NbON [P2_1/m, No. 11] by r2SCAN shifted to the HSE06 gap => RI at 589 nm (43° from the c axis) 2.98, n (E ∥ b, λ = 589 nm) 3.12, refractive index at 589 nm in a direction 27° from the a axis 3.36
NaAl2O2(PO4) [C2/c, No. 15] by r2SCAN shifted to the HSE06 gap => refractive index at 589 nm for light polarized along a 1.56, n (E ∥ b, λ = 589 nm) 1.57, n(589 nm, E ⊥ ab) 1.58